Formula & Symmetry & Functional & E$_{f}$ [eV per atom] & observed \\
\hline
rhombohedral Be$_{19}$B$_{2}$C$_{9}$ & No. 160 & r2SCANh & -0.26 & - \\
Co2MnO5(OH) & Pnma & r2SCAN & -1.41 & - \\
orthorhombic CrN & No. 59 & PBEsol & -0.59 & CrN (Fm-3m): formation enthalpy = -117.2 kJ/mol, or -0.6073 eV/atom (298 K) \\
tetragonal RhMn$_{2}$Ti & No. 123 & r2SCAN & -0.40 & - \\